Simulation summary

Task: estimate the HSE06+SOC result for hole transport in BiGaO₃ (space group Pcca).
Answer: 600 K Seebeck coefficient when doped to 1e+18 carriers per cubic centimeter 731 uV/K, 600 K Seebeck coefficient when doped to 1e+19 carriers per cubic centimeter 532 uV/K, 600 K Seebeck coefficient when doped to 1e+20 carriers per cubic centimeter 337 uV/K and 600 K Seebeck coefficient when doped to 1e+21 carriers per cubic centimeter 158 uV/K

Q: What does r2SCAN give for Mg₂Cr₃TiS₈ (space group R3̄m) (temp. 600 K)?
A: The phonon frequency below which 50% of the heat is carried is 58 cm^-1 and the phonon frequency below which 90% of the heat is carried is 149 cm^-1.

Task: estimate the r²SCAN+SOC result for Bi₂S₃ (space group R3̄m) (remark: The undoped crystal's own electrons and holes change the coefficient by 10 μV/K or more up to 10¹⁹ per cm³ at 600 K and up to 10²⁰ at 900 K, and the second set's often at heavier doping and lower temperature too. Those values, of which some even have their sign reversed, hang on the gap, and on giving electrons and holes the same relaxation time. r2SCAN usually makes a gap too narrow. HSE06 gives these bands a gap of 0.61 eV).
Answer: thermopower S (undoped, a direction, 300 K) -379 uV/K, thermopower S (undoped, a direction, 600 K) -202 uV/K, thermopower S (undoped, a direction, 900 K) -144 uV/K, Seebeck coefficient along c at zero doping and T = 300 K 114 uV/K, Seebeck coefficient along c at zero doping and T = 600 K 302 uV/K and Seebeck coefficient along c at zero doping and T = 900 K 368 uV/K

Task: estimate the r2SCAN result for Mg₂Mn₃ScS₈ (space group C2/m) (remark: has imaginary modes; may be too low, without LO-TO splitting).
Answer: ω_max 382 cm^-1

Task: estimate the r2SCAN result for Cs₂Mo₃O₉(TeO₃) (space group P6₃).
Answer: largest thickness-shear coupling k² 14.6 %, maximum effective transverse piezoelectric coefficient e31,f 0.57 C m⁻² and (e31,f²/ε)_max 3.3 GPa

Q: What does r²SCAN+rVV10 give for BaPdSe₂ (space group Cmcm)?
A: The rms displacement of Ba along the a axis at 298 K is 0.134 Å, the rms displacement of Ba along the b axis at 298 K is 0.102 Å, the 298 K rms displacement ⟨u_c²⟩^(1/2) of barium atoms is 0.141 Å, the rms displacement of Pd along the a axis at 298 K is 0.104 Å, the rms displacement of Pd along the b axis at 298 K is 0.121 Å and the 298 K rms displacement ⟨u_c²⟩^(1/2) of palladium atoms is 0.098 Å.

Task: estimate the r2SCAN result for Ca₃Cr₃N₅ (space group P1̄).
Answer: single-axis rms displacement u_rms (Ca, 298 K) 0.096 Å, single-axis rms displacement u_rms (Cr, 298 K) 0.073 Å and single-axis rms displacement u_rms (N, 298 K) 0.096 Å

Q: What does r2SCAN give for SrCaMgBi₂ (space group Cmc2₁)?
A: The Kurtz–Perry effective second-harmonic generation coefficient dKP is 25.9 pm/V, the max. d_SHG (all polarizations parallel) is 41.5 pm/V and the Miller's delta is 0.029 pm/V.